compound, space group, system, method, result
InGaTe2, I222, +2% uniaxial strain along [100], DFT-PBE, largest Ga–ligand distance in the first coordination shell 3.647 Å; average transverse strain -0.505 %
In2Ga3Sb5, Imm2, -, DFT-r2SCAN, largest Ga–ligand distance in the first coordination shell 2.694 Å
GaB5N4P2, "Cm, #8", at 0.5 GPa, PBE+D3(BJ), largest Ga–ligand distance in the first coordination shell 1.891 Å; ΔV/V0 -2.404 %
SbGaSe2Te, Pm, +1.5% uniaxial strain along [100], PBE+D3(BJ), largest Ga–ligand distance in the first coordination shell 3.126 Å; average transverse strain -0.439 %